Calculated properties

Compound  Symmetry  System  Functional  Remark  Result
Ta(CH3)3(NH2)Cl2 adsorbed on N-terminated ε-TaN(10-11)  -  -  rev-vdW-DF2  a bond is so stretched that an adsorbate may be little more than its pieces; a pose with a barely broken bond is lower; some starts fell apart, so it may be short-lived  longest Ta–C bond in the adsorbed species 2.26 Å
α-Al2O3  R-3c  Hf on Al's site next to a vacancy of O, charge -2, spin 1/2, about C1 symmetry, nucleus: Al with 6 O at 1.79 to 2.00 Å, 3.0 Å from the atom with the most spin  DD-PBE0 on HSE06 geometries  the isotropic part lacks core polarization  isotropic ²⁷Al HFCC 24.7 MHz; ²⁷Al anisotropic hyperfine constant b (A∥ = a + 2b) 0.88 MHz
GaAs  -  Ga_As-S_As, charge +1, spin 1, about Cs symmetry, nucleus: As with 4 Ga at 2.45 to 2.47 Å, 4.02 Å from the atom with the most spin, mean of 2 alike  PBEsol on HSE06 geometries  the ground state is unsure; the isotropic part lacks core polarization; in a test radical the isotropic part was over 25% off the all-electron value  isotropic hyperfine coupling to arsenic-75 16.1 MHz; ⁷⁵As anisotropic HFCC (A∥ − A_iso)/2 10.8 MHz
the reactant complex of the gas-phase protolysis ScCp2Cl + HCOOH → Sc(HCOO)Cp2 + HCl  -  singlet  r²SCAN-D4//ωB97X-D3(BJ)  not checked against measurements  ΔH_298 with respect to the isolated reactants -114.7 kJ/mol
amorphous InGaO_x (In/Ga = 1/2)  -  O atom (bonded to 3 Ga at 1.78 to 1.94 Å), defect-free, quenched sample 3  HSE06 on r²SCAN geometries  such values missed their lab check; a learned potential made the glass  ¹⁷O quadrupolar coupling constant C_Q 5.20 MHz
intermediate of the gas-phase ligand exchange ScCp2Cl + AlH3 → ScHCpCl + AlH2Cp  -  singlet, with both the old and the new bonds  PW6B95-D3(BJ)//ωB97X-D3(BJ)  not checked against measurements  ΔH_298 with respect to the isolated reactants -84.6 kJ/mol
amorphous In-Zn oxide (In:Zn = 1:1)  -  O atom (bonded to 2 In and 1 Zn; 1.52 Å from the defect) at interstitial H (charge +1; as a hydroxyl; nearest metals Zn at 2.5 Å, In at 2.6 Å, In at 2.6 Å, In at 2.7 Å and In at 3.1 Å)  r²SCAN  not checked against measurements; a learned potential made the glass; includes a lasting rearrangement of the glass; without the cell's charged background, about 0.2 eV higher per unit of positive charge; with the core hole its sign may differ  O 1s binding energy shift in the initial-state approximation, relative to the O mean in the pristine film 0.36 eV; ΔEB(O 1s, initial state) with respect to the same site in the defect-free cell 0.29 eV
amorphous Ga-Zn oxide (Ga:Zn = 1:2)  -  O atom (bonded to 2 Ga and 1 Zn; 2.77 Å from the defect) at an O vacancy (charge 0; the missing O was bonded to 1 Ga and 3 Zn; nearest metals Zn at 1.4 Å, Ga at 1.7 Å, Zn at 2.5 Å, Zn at 2.7 Å and Zn at 2.8 Å)  HSE06 on r²SCAN geometries  such values missed their lab check; a learned potential made the glass  ¹⁷O quadrupolar coupling constant C_Q 4.19 MHz
Nb_4 on clean Si(100)-p(2×2) with buckled dimers  -  lowest form found, unreacted with the surface  rev-vdW-DF2  the same calculation in r2SCAN+rVV10 missed its lab check; an atom lies within the surface; may include a change of the surface itself; rests on an intact structure that is metastable against reacting with the surface; a cluster fell apart in this method; the flat form isn't level  fragmentation energy, N → 2 + 2 atoms, both fragments adsorbed 2.28 eV
*(CH3)3CNH2 → *CH3C(CH2)(CH3)NH2 + *H on C6H6*-precovered Mo(110), 1.7 C6H6* nm⁻²  -  1.75 nm² cell  harmonic transition-state theory on r²SCAN+rVV10//rev-vdW-DF2  the same calculation in rev-vdW-DF2 missed its lab check on clean surfaces' barriers; any barrier to entering the layer is left out; may be too fast, as any rise to the separated fragments isn't counted  common logarithm of the reaction probability per surface collision from the gas phase at 300 °C, layer blocking not included 0.0
4H-SiC  -  Cu_Si, 4H polytype, hexagonal (h) Si site, charge -2, 1 unpaired electron, no free-carrier scattering, 1e20 defects/cm³  r²SCAN + T-matrix and Boltzmann transport  this method missed its lab check on dopants that give free carriers; the defect's scattering is probably a little low; leaves out scattering by the defect's spin or reorientation; rough, as its electronic state depends on the k-points; sensitive to a small gap between the defect's levels  mean phonon relaxation rate due to defect scattering at 2 THz 0.96 ns⁻¹; mean phonon relaxation rate due to defect scattering at 3 THz 6.8 ns⁻¹; mean phonon relaxation rate due to defect scattering at 4 THz 77 ns⁻¹; mean phonon relaxation rate due to defect scattering at 6 THz 230 ns⁻¹; mean phonon relaxation rate due to defect scattering at 8 THz 140 ns⁻¹; mean phonon relaxation rate due to defect scattering at 12 THz 110 ns⁻¹
reaction CH3* → CH2* + H* on Si-terminated CoSi2(111) precovered with 5.4 CH3 per nm²  -  1.12 nm² cell  RPBE//rev-vdW-DF2  the surface itself rearranges; the layer rearranges into a lower form than its reference; counts from the reactant's rearranged layer  energy barrier for the surface reaction from the adsorbed initial state 1.18 eV
interstitial H near the interface of amorphous La2O3 on amorphous SiO2  -  3.5 Å into the amorphous SiO2 from interface 2, bonded to 1 O at charge +1, bonded to 1 Si at charge -1  r²SCAN  one site in one model; a metastable level in HSE06; its depth differs with its charge; the same calculation in HSE06 missed its lab check  0/-1 CTL referenced to the VBM of amorphous La2O3 1.03 eV
clean Ti(0001) surface  -  surface Ti atom (bonded to 2 H and 9 Ti, and to C of the adsorbate; level with the adsorbate-free surface's top heavy atom) beside reacted SiMe2(NMe2)2 (split into C4H10NSi (on Ti), 2 × H (on Ti) and C2H6N (on Ti)), coverage 0.84 per nm²  r²SCAN ΔSCF on r²SCAN+rVV10 geometries  its lab check passed, but had no case like this; other products may be lower  Ti 2p3/2 binding energy (referenced to the Fermi level, calibrated to one measured line) 453.83 eV; ΔBE(Ti 2p3/2) vs. the substrate peak 0.11 eV; initial-state Ti 2p3/2 chemical shift referenced to the substrate signal 0.21 eV; Ti 2p3/2 final-state shift vs. the substrate line -0.10 eV
the reactant complex of the gas-phase ligand exchange RhCl3 + SiH2Cl2 → RhHCl2 + SiHCl3  -  singlet  ωB97X-D3(BJ)  a ground state's spin is unsure  entropy change from the isolated reactants at 298 K and 1 bar -171.1 J/(mol K)
CdTe  -  Zr_Cd  HSE  -  PL band width W(300 K) for hole capture by the +1 state 0.28 eV
Ge  -  Pt_Ge, at the measured lattice, charge -1, spin 1/2, about Cs symmetry, nucleus: Ge with 1 Pt at 2.39 Å and 3 Ge at 2.44 to 2.49 Å, 2.39 Å from the atom with the most spin, mean of 2 alike  HSE  sensitive to the k-mesh; rough, as it's sensitive to the k-mesh; the isotropic part lacks core polarization  isotropic ⁷³Ge hyperfine constant -58.7 MHz; anisotropic ⁷³Ge hyperfine coupling constant b (A∥ = a + 2b) -5.37 MHz
uncovered InP(110) surface  -  reaction MeOH → OMe* + H* (dissociative adsorption), 1.47 nm² cell  HSE06-D3(BJ)//r²SCAN+rVV10  r2SCAN+rVV10 missed its lab check on barriers  activation energy with respect to the adsorbed reactant 1.55 eV; transition-state energy relative to the separated reactants 0.57 eV; backward reaction barrier 0.98 eV
(V_O + H) near the interface of amorphous SiO2 with overlying monoclinic HfO2(001)  -  0.6 Å into the amorphous SiO2 from interface 1  r²SCAN  one site in one model; shallow levels aren't counted; the passivant doesn't stay bonded at the defect; a nearby site is lower; a lower state of another sort isn't counted; includes a wider rearrangement of the stack; its rebonding leaves an atom further out short of a bond  equilibrium defect charge state for EF at the monoclinic HfO2 VBM 3 e; equilibrium charge state q for EF at the monoclinic HfO2 CBM -1 e
shorted FeCAP made of (001)-oriented Pca21 Hf0.5Zr0.5O2 and W(110) electrodes  -  8 cation planes thick, ordered alloy, bcc W strained to fit the film, abrupt single-domain model, polarization counted from cubic fluorite, with Ti in place of the metal of the electrode's first plane at its top interface  RPBE on r²SCAN+rVV10 geometries  not checked against measurements  energy difference between the two polarisation directions (upward minus downward) 0.93 J/m2
reaction Hf(N(CH3)2)2(NH3)* → Hf(HN(CH3)2)(N(CH3)2)(NH2)* on Hf/N-terminated HfN(100)  -  -  optB88-vdW//rev-vdW-DF2  this method puts whole depositions too far uphill  reaction energy E_rxn, non-interacting separate adsorbates -0.01 eV
BN  F-43m  interstitial Si, in the lowest form on its migration path  HSE  a rival form or path lies close; not checked against measurements  lowest principal value of the force dipole tensor at defect charge q = +2, Fermi level at the top of the valence band (positive when it dilates the crystal) 36.0 eV; intermediate principal value of the elastic dipole tensor (positive = expansive) for charge state +2, Fermi level at the VBM 37.2 eV; highest principal component of the elastic dipole tensor, P_max (charge state +2, Fermi level at the valence band maximum, positive for expansion of the host) 63.7 eV
hydroxylated wz-ZnO(0001) (5.6 μ-OH nm⁻²)  -  surface O atom (bonded to H and 2 Zn; accepting an H bond from O; 0.2 Å above the adsorbate-free surface's top heavy atom) beside the adsorbed product of the step O-H* + SnMe(NMe2)3 → O-SnMe(NMe2)2* + HNMe2, coverage 0.92 per nm²  r²SCAN on r²SCAN+rVV10 geometries  the slab has an unscreened polarization field; the product may have lower forms  ground-state QTAIM charge of O -1.27 e; q_Bader(O) with the core hole (hole charge included) -0.82 e
Al(C2H5)2(dmap) adsorbed on Al/Cu-terminated θ-CuAl2(101)  -  dmap: 1-dimethylamino-2-propoxide  rev-vdW-DF2  this method missed its lab check  binding energy to the surface (negative if bound) -1.60 eV; reaction energy of formation from solid aluminum and the gases CH4, H2O, NH3 and H2 4.19 eV
HF-covered rutile GeO2(110) (1.9 HF/nm², initially bare)  -  1.07 nm² cell  r²SCAN+rVV10  sensitive to the slab's thickness  broken backbonds per supercell 0
zinc-blende GaP  F-43m  P on Ga's site, net spin 0 μB at charge 0 and 1 μB at charge -1  DD-r²SCAN  such barriers missed their lab check, and real ones can be far lower  Marcus activation energy for electron capture by the defect in charge state 0 0.01 eV
SnF4(001)  -  reaction Sn(dmae)2* + F* + Hdmae(g) → Sn(dmae)3* + HF(g) (dmae = 2-dimethylaminoethoxide) at a top Sn atom (originally bonded to 6 F), 1.65 nm² cell  rev-vdW-DF2//r²SCAN+rVV10  not checked against measurements; a state may be metastable; crowded by its periodic images  ΔE_rxn for the ligand-uptake step -0.57 eV
wurtzite GaN  P63mc  Be on Ga's site next to a vacancy of N, charge +2, Cs symmetry, local vibrational mode: the highest of 5  HSE06 at r²SCAN's lattice  -  harmonic wavenumber ν̃ 816 cm^-1
substitutional Bi on the Ta site in amorphous Ta50Si20N30  -  mean over sites  PBEsol on r²SCAN geometries  not checked against measurements; a learned potential made the glass; some hops differ from the host atom's; sites were chosen for an easy hop of the host's atom  attractive interaction energy with a neighbouring Ta vacancy (negative if repulsive) 1.07 eV
surface step Si2H6* + Cl* → SiH3SiH2* + HCl* on Si-terminated tetragonal MoSi2(112) with 8.1 Cl per nm² already adsorbed  -  1.24 nm² cell  optB88-vdW//rev-vdW-DF2  the same calculation in rev-vdW-DF2 missed its lab check on clean surfaces' barriers; the layer has a lower arrangement that the search missed; the barrier may be too high, as the path starts above the reactants' lowest state; the surface itself rearranges; the layer rearranges into a higher form than its reference, and a lower one may exist; may include a further rebuilding of the surface  TS energy shift, covered minus clean surface, gas-referenced 1.86 eV
wurtzite-structure GaN containing 25 at.% calcium and 12.5 at.% niobium relative to total cations  -  stress-free, one quasi-random Ga30Ca12Nb6N48 cell  HSE  this method missed its lab check  computed VBM–CBM gap (counting any defect levels) 2.42 eV
breaking of the Zr-O bond by aqueous F⁻ in zirconium silicate modeled as the cluster Zr(OH)3-OSi(OH)3  -  3 further explicit waters, etchant at 1 mol/L, a path on which the metal first binds the new group  ωB97M-V/SMD//B3LYP-D4  this method missed its lab check; includes the metal's uptake of water; the metal may hold too few waters; forms with a further bridge, which can be much lower, were left out  ΔE_elec(TS1), Zr–F forms and Zr–O breaks, referenced to separated reactants -113.4 kJ/mol